Simulation summary

formula, space group, theory, formation energy [eV/atom]
ErHg3, "P6_3/mmc, no. 194", r2SCAN, -0.4
BaSbF5, "Pbcm, no. 57", r²SCAN+rVV10, -3.3